{"compound": "Si-O bond breaking by HF2⁻(aq) in SiO2 modeled as a Si(OH)2F-OSiH3 cluster", "system": "plus 3 explicit H2O, etchant conc. 1 M, proceeding associatively", "method": "ωB97M-V/C-PCM//B3LYP-D4", "remark": "this method missed its lab check", "Gibbs energy of the reactant complex relative to the separated reactants (25 °C) [kJ/mol]": 6.2, "Gibbs energy of the first transition state relative to the separated reactants (Si-F forms, 25 °C) [kJ/mol]": 32.6, "Gibbs energy of the intermediate relative to the separated reactants (adduct, 25 °C) [kJ/mol]": 6.4, "Gibbs energy of the second transition state relative to the separated reactants (Si-O breaks and H transfer, 25 °C) [kJ/mol]": 38.3, "Gibbs energy of the product complex relative to the separated reactants (25 °C) [kJ/mol]": 10.1}
{"compound": "WCl5 adsorbed on Ir(111), with a quarter layer of O in fcc hollows (2×2)", "system": "coverage 0.98 per nm², intact", "method": "r2SCAN+rVV10", "remark": "a bond of the surface opens", "net Bader charge on the adsorbate [e]": 0.20, "work function change on adsorption [eV]": 0.17, "magnitude of the adsorbate's Hirshfeld spin moment [μB]": 0.33}
{"compound": "bare Cu(111) surface", "system": "full inhibitor layer of benzaldehyde (bound by benzaldehyde → C7H5O* + ½ H2), 1.48 nm² supercell, coverage of 4.7 molecules/nm²", "method": "RPBE//r2SCAN+rVV10", "remark": "r2SCAN+rVV10 missed its lab check on layers' densities and losses; the full layer is unfavourable at 200 °C and 100 Pa; this layer may not form", "mean reaction energy per molecule [eV]": 1.44, "reaction energy of putting back the most weakly held molecule [eV]": 2.56}
{"compound": "otherwise H-covered Si(001)-2×1", "system": "band of the antisymmetric deformation of SiH3 bonded to Si (mixed with the antisymmetric deformation of SiH3 bonded to Ge; 2 modes per cell) at the reacting site after the step Si2H6(g) → SiH3* + SiH3* (at the two atoms of one dimer (bare Si and bare Ge)), 2.4 nm² cell", "method": "r2SCAN+rVV10", "remark": "not checked against measurements; this method's intensities are noisy on Si and Ge, and weak ones by twofold or more; the product may have lower forms", "infrared intensity (per cell, field normal to the surface) [km/mol]": 2.6}
{"compound": "4H-SiC", "space_group": "P63mc", "system": "interstitial Fe, 4H polytype, charge +2, no free-carrier scattering, averaged over directions", "method": "PBEsol (partly with r2SCAN force constants) + T-matrix and Boltzmann transport", "remark": "the same calculation in r2SCAN missed its lab check on dopants that give free carriers; the defect's scattering is probably a little low", "threshold defect concentration (lowering the lattice thermal conductivity at 300 K by 10%) [cm⁻³]": 6.7e+18, "threshold defect concentration (lowering the lattice thermal conductivity at 300 K by 50%) [cm⁻³]": 9.4e+19}
{"compound": "bare Mo(110)", "system": "Ga atom (in C4H10Ga; bonded to 2 C, and to 4 Mo of the surface) of reacted GaEt3 (split into C4H10Ga (on Mo) and C2H5 (on Mo)), coverage 0.89 per nm²", "method": "RPBE ΔSCF on r2SCAN+rVV10 geometries", "remark": "not checked against measurements; other products may be lower", "core-level Ga 2p3/2 binding-energy shift (relative to Ga bonded to 3 C in gaseous GaEt3, after adding the adsorbate-free surface's work function) [eV]": -2.15}
{"compound": "Zn substituting for Ni at the Σ3 (112)[1-10] symmetric tilt grain boundary in CsCl-type NiAl", "system": "1.24 solute atoms per nm²", "method": "PBEsol + Landauer transport", "remark": "the same calculation in r2SCAN missed its lab check on pure metals' clean boundaries; may not be converged", "specific resistance added to the clean boundary's [fΩ m²]": 0.018, "specific resistance [fΩ m²]": 0.298, "mean electron reflection probability [%]": 23.9, "Landauer conductance per area [×10¹⁵ S/m²]": 0.8002}
{"compound": "Rh", "space_group": "Fm-3m, cubic", "system": "substitutional Sb on the Rh site at the 1/2⟨110⟩ 60° dislocation, slip vector 1/2⟨110⟩ on (111), line sense along ⟨110⟩, one defect per 8.0 Å of dislocation length", "method": "GGA-PBEsol", "remark": "the same calculation in r2SCAN missed its lab check in other metals", "binding energy to the dislocation (positive if they attract) [eV]": 0.65}